{"compound": "a-MgAl2O4", "system": "reaction Mg-O + HF → Mg-F + H-O of one molecule with one Mg-O bond, at one 1.96 Å bond picked for a low transition state, with the attacked Mg bonded to 5 O, and the leaving O to 2 Al and 1 Mg at angles of 109° and 133° to the bond", "method": "r2SCAN on r2SCAN+rVV10 geometries", "remark": "not checked against measurements; a learned potential made the glass; other bonds change too; the search is unsure in glasses with a metal", "reactant complex energy with respect to the isolated molecule and the empty glass [eV]": -0.43}